compound	case	method	remark	bond dissociation energy at 0 K [eV]
reaction NbOCl(g) → NbCl(g) + O(g)	-	r²SCAN-D4//ωB97X-D3(BJ)	not checked against measurements	7.54
gas-phase dissociation SnH(NMe2)2 → SnH(NMe2) + NMe2	-	ωB97M-V//ωB97X-D3(BJ)	not checked against measurements	0.97
gas-phase dissociation Mg(iPr-amd)2 → Mg(iPr-amd) + iPr-amd	iPr-amd: N,N'-diisopropylacetamidinato	PBE0-D3(BJ)//ωB97X-D3(BJ)	not checked against measurements	4.42
gas-phase dissociation Ir(PMe3) → Ir + PMe3	-	CCSD(T)//ωB97X-D3(BJ)	not checked against measurements; includes a large, rough spin-orbit shift	2.84
the gas-phase dissociation WO → W + O	-	ωB97M-V//ωB97X-D3(BJ)	not checked against measurements; includes a large, rough spin-orbit shift; a ground state's spin is unsure	7.31
gas-phase dissociation MoCp2(NH2)2 → MoCp2(NH2) + NH2	-	PBE0-D3(BJ)//ωB97X-D3(BJ)	not checked against measurements	1.99
gas-phase dissociation AlH(NEtMe2) → Al(NEtMe2) + H	-	PBE0-D3(BJ)//ωB97X-D3(BJ)	not checked against measurements	2.92
reaction Zr(SiH$_{3}$)Cl$_{3}$(g) → Zr(SiH$_{3}$)Cl$_{2}$(g) + Cl(g)	-	B2GP-PLYP-D3(BJ)//ωB97X-D3(BJ)	not checked against measurements	5.19
reaction C$_{2}$H$_{5}$I(g) → C$_{2}$H$_{5}$(g) + I(g)	parent molecule: iodoethane	B2GP-PLYP-D3(BJ)//ωB97X-D3(BJ)	not checked against measurements	2.28
cleavage of the BBr$_{3}$–CO bond in gas-phase BBr$_{3}$(CO)	-	r²SCAN-D4//ωB97X-D3(BJ)	not checked against measurements	0.26
gas-phase dissociation Ga(iPr)2 → Ga(iPr) + iPr	-	PBE0-D3(BJ)//ωB97X-D3(BJ)	not checked against measurements	1.08
cleavage of the Ni(CO)$_{3}$–PH$_{3}$ bond in gas-phase Ni(CO)$_{3}$(PH$_{3}$)	-	B2GP-PLYP-D3(BJ)//ωB97X-D3(BJ)	not checked against measurements	1.48
gas-phase dissociation AlMe2(OiPr) → AlMe2 + OiPr	-	PBE0-D3(BJ)//ωB97X-D3(BJ)	not checked against measurements	4.80
reaction LaOBr(g) → LaBr(g) + O(g)	-	CCSD(T)//ωB97X-D3(BJ)	not checked against measurements; a ground state's spin is unsure	7.78
the gas-phase dissociation tBuOH → OtBu + H	parent molecule: tert-butanol	ωB97M-V//ωB97X-D3(BJ)	not checked against measurements	4.45
gas-phase dissociation SiHEt → SiEt + H	-	ωB97M-V//ωB97X-D3(BJ)	not checked against measurements	3.26